Simulation summary

PtAg3 (I4/mmm) was studied in MACE-MPA-0 (machine-learned potential) (remark: without LO-TO splitting), where its highest zone-center phonon equals 161 cm-1.
Sn2ZnSr (P2_1/m) was studied in DFT-PBEsol (remark: without LO-TO splitting), where its highest zone-center phonon equals 203 cm-1.
B4PAs2Sb (R3m) was studied in DFT-PBEsol (remark: without LO-TO splitting), where its highest zone-center phonon equals 781 cm-1.
In2AuLa3Mg3 (P-62m) was studied in DFT-PBEsol (remark: without LO-TO splitting), where its highest zone-center phonon equals 243 cm-1.
La3PSe2 (C2/m) was studied in DFT-PBEsol (remark: without LO-TO splitting), where its highest zone-center phonon equals 263 cm-1.
Within PET-OMAD-S (machine-learned potential), CdGaSbSe (R3m) (remark: without LO-TO splitting) is found to have a highest zone-center phonon of 221 cm-1.
Within PET-OMat-S (machine-learned potential), NiRhMg4 (P4/mmm) (remark: without LO-TO splitting) is found to have a highest zone-center phonon of 310 cm-1.
Within DFT-PBEsol, IrBa3O6 (C2/m) (remark: not the ground state; without LO-TO splitting) is found to have a highest zone-center phonon of 709 cm-1.
AlGa2InSe6 (C2/c) was studied in PET-OMat-S+D3(BJ) (machine-learned potential) (remark: without LO-TO splitting), where its highest zone-center phonon equals 306 cm-1.
Within DFT-PBEsol, Cu7Ag3 (Pmmm) (remark: without LO-TO splitting) is found to have a highest zone-center phonon of 249 cm-1.
Sn2PbK2Se4 (C2/m) was studied in MACE-MPA-0+D3(BJ) (machine-learned potential) (remark: without LO-TO splitting), where its highest zone-center phonon equals 195 cm-1.
HfInAgS3 (Cmcm) was studied in DFT-PBEsol (remark: without LO-TO splitting), where its highest zone-center phonon equals 378 cm-1.
GaZnIrTi (F-43m) was studied in DFT-PBEsol (remark: without LO-TO splitting), where its highest zone-center phonon equals 255 cm-1.
Mo8WNb2 (C2/m) was studied in MACE-MPA-0 (machine-learned potential) (remark: without LO-TO splitting), where its highest zone-center phonon equals 262 cm-1.
Co3NiSiGe (Pmn21) was studied in DFT-PBEsol (remark: without LO-TO splitting), where its highest zone-center phonon equals 399 cm-1.
Within PET-OMat-S (machine-learned potential), NiYGeSi (Cmcm) (remark: without LO-TO splitting) is found to have a highest zone-center phonon of 353 cm-1.
Ga2CuTe4 (I-42m) was studied in PET-OMAD-S (machine-learned potential) (remark: without LO-TO splitting), where its highest zone-center phonon equals 224 cm-1.
MgBaAsH (P3m1) was studied in SevenNet-0 (machine-learned potential) (remark: without LO-TO splitting), where its highest zone-center phonon equals 1064 cm-1.
SrPtWO6 (P312) was studied in DFT-PBEsol (remark: without LO-TO splitting), where its highest zone-center phonon equals 746 cm-1.
PdTiZr (P4/mmm) was studied in DFT-PBEsol (remark: without LO-TO splitting), where its highest zone-center phonon equals 279 cm-1.
Within PET-OMAD-S (machine-learned potential), Hf2Ti3Ge4 (P21/c) (remark: without LO-TO splitting) is found to have a highest zone-center phonon of 314 cm-1.
Within PET-OMat-S (machine-learned potential), In3Pd2Ca2 (C2/m) (remark: without LO-TO splitting) is found to have a highest zone-center phonon of 185 cm-1.
TiNbWAl (F-43m) was studied in PET-OMat-S (machine-learned potential) (remark: without LO-TO splitting), where its highest zone-center phonon equals 313 cm-1.
Within MACE-MPA-0 (machine-learned potential), Pb4MgSe5 (C2/m) (remark: without LO-TO splitting) is found to have a highest zone-center phonon of 176 cm-1.
Within rVV10, HfTaSe (P4/nmm) (remark: without LO-TO splitting) is found to have a highest zone-center phonon of 190 cm-1.
Ge5Te6 (C2/m) was studied in DFT-PBEsol (remark: without LO-TO splitting), where its highest zone-center phonon equals 178 cm-1.
Al2CuNi2 (R3m) was studied in EAM (force field) (remark: doubtful: it relaxed to a cell whose proportions differ from the given one's by over 8%; without LO-TO splitting), where its highest zone-center phonon equals 282 cm-1.
Zr4S5SeTe2 (Pm) was studied in rVV10 (remark: without LO-TO splitting), where its highest zone-center phonon equals 301 cm-1.
Zn2MgS2Te (Imm2) was studied in DFT-PBEsol (remark: without LO-TO splitting), where its highest zone-center phonon equals 342 cm-1.
Within SevenNet-0 (machine-learned potential), PbMgSSe (P-6m2) (remark: without LO-TO splitting) is found to have a highest zone-center phonon of 308 cm-1.
Within DFT-PBEsol, Sc2Te3 (P21/m) (remark: without LO-TO splitting) is found to have a highest zone-center phonon of 265 cm-1.
Within DFT-PBEsol, Al5As3Sb2 (Cm) (remark: without LO-TO splitting) is found to have a highest zone-center phonon of 352 cm-1.